First-principles data

MACE-MPA-0 (machine-learned potential) run on MoSi₅Sn₆ (P3m1, #156) finished: Voigt–Reuss–Hill shear modulus = 19.23 GPa, Hill Young's modulus E_H = 52.59 GPa, elastic constant C11 = 89.34 GPa, elastic constant C12 = 49.41 GPa, elastic constant C13 = 49.16 GPa, elastic constant C33 = 126.1 GPa
PET-MAD-S 1.6 (machine-learned potential) run on Cs₄Na₂PAs (P6̄m2, #187) finished: volume = 39.7 Å³/atom